According to r²SCAN on HSE06 geometries, Re on Al's site in wurtzite AlN (P63mc) (charge -1, spin 5/2, about C3v symmetry, nucleus: N with 4 Al at 1.89 to 1.90 Å, 3.26 Å from the atom with the most spin) has a ¹⁴N NQCC of -0.09 MHz and a ∫(ρ↑ − ρ↓) dV over the atom's Voronoi cell of 0.025 electrons.